Crystal & Space group & System & Theory & Result \\
\hline
W$_{9}$C & P1, no. 1 & - & r2SCAN & formation energy 0.03 eV per atom \\
CaAl2Te4 & P4/nbm & - & r2SCAN+rVV10 & magnetic moment 0.00 μB per atom \\
TeS & P3$_{2}$21, no. 154 & no spin & r2SCAN+rVV10 & density 4.63 g/cm³; cohesive energy 2.74 eV/atom \\
niobium monofluoride (NbF) & Pmmn, no. 59 & - & r2SCAN & formation energy -1.82 eV per atom \\